DFT results

FeN (F-43m) by the RPA on a second structure type (on r2SCAN's orbitals) => relative energy of the rock-salt form by the RPA 125 meV per atom, absolute RPA energy difference from the rock-salt form 125 meV per atom
zinc-blende aluminum nitride, type: rock salt by the RPA on a second structure type (on r2SCAN's orbitals) => relative energy of the rock-salt form by the RPA 125 meV per atom